Simulation summary

We ran r2SCAN shifted to the HSE06 gap on orthorhombic EuDy2S4 [Pnma] and found that its long-wavelength limit of the optical refractive index n∞ is 2.45, its optical dielectric constant is 6.01, its n at 589 nm is 2.43, its long-wavelength birefringence is 0.173, its Δn(589 nm) is 0.288 and its absorption threshold for vertical transitions at α = 1 μm⁻¹ is 1.64 eV.
We ran DFT-r2SCAN on tetragonal Pd5Au2Al [I4/mmm] and found that its average Bader charge of Pd is -0.32 e, its average Bader charge of Au is -0.11 e and its average Bader charge of Al is 1.81 e.
We ran DFT-r2SCAN on cubic Nb3Al2C [P4132] and found that its ε″ (interband, 3 eV) is 17 and its ε″ (interband, 5 eV) is 11.
When monoclinic AgIn2Po3I [Cm] is calculated with r2SCAN+rVV10, the electron effective mass along [010] is 0.096 m_e, the electron effective mass along a direction 16° from [10−1] is 0.097 m_e and the electron effective mass along a direction 18° from [101] is 0.22 m_e.
When tetragonal TiMnRh2 [P4/mmm] is calculated with DFT-r2SCAN, the real part of the relative permittivity at 633 nm is 6.9 and the imaginary permittivity ε″ at 633 nm is 23.
When AgScS2 [R3m] is calculated with DFT-r2SCAN, the formation energy from the elements is -1.39 eV per atom.
When Na2U3Po6 [C2/m] is calculated with r2SCAN+rVV10, the magnitude of the U spin magnetic moment with spin-orbit coupling is 2.51 μ_B and the net spin moment with SOC is 7.82 μB per formula unit.
When tetragonal Mg3Zr12Zn [P4/mmm] is calculated with DFT-r2SCAN, the ⟨ε2^inter⟩ (800–2500 nm) is 52.